3R-MoSe2 (R3m) by r2SCAN+rVV10 => shallow-acceptor binding energy (hydrogenic effective-mass model) 82.9 meV, effective acceptor Bohr radius aA 7.0 angstrom, hydrogenic donor binding energy 55.4 meV, donor Bohr radius 10.4 angstrom, static permittivity εs in the screened Coulomb potential of a point charge 12.5
Na2BaPb2TeSe3 (R3m) by r2SCAN+rVV10 => shallow-acceptor binding energy (hydrogenic effective-mass model) 35.1 meV, effective acceptor Bohr radius aA 5.0 angstrom, hydrogenic donor binding energy 2.8 meV, donor Bohr radius 57.8 angstrom, static permittivity εs in the screened Coulomb potential of a point charge 47.4
orthorhombic ordered Cs0.5Rb0.5SnI3 (Pmc21) by r2SCAN+rVV10 => shallow-acceptor binding energy (hydrogenic effective-mass model) 0.3 meV, effective acceptor Bohr radius aA 258.0 angstrom, hydrogenic donor binding energy 0.9 meV, donor Bohr radius 90.6 angstrom, static permittivity εs in the screened Coulomb potential of a point charge 90.3
cubic Na2Ge2O3 (I213) by r2SCAN => shallow-acceptor binding energy (hydrogenic effective-mass model) 25.2 meV, effective acceptor Bohr radius aA 23.7 angstrom, hydrogenic donor binding energy 75.7 meV, donor Bohr radius 7.8 angstrom, static permittivity εs in the screened Coulomb potential of a point charge 12.0